Within rev-vdW-DF2, Pd4TaV5 (Cmmm) (remark: doubtful: it includes the strain energy of another functional's geometry) is found to have a ΔE_mix vs. I4/mmm Ta3Pd2 and I4/mmm V3Pd2 of 51.66 meV atom⁻¹.